Computed values

formula  symmetry  theory  result
AgCuMn₂Sb₂  P-4m2  PBEsol  N(E) within ~0.2 eV of E_F 0.545 states/eV per atom; highest spin magnetic moment among all atomic sites 3.522 μ_B
In₃N₂Sb  I-4m2  MACE-MPA-0 (machine-learned potential)  V/N 21.4 A^3/atom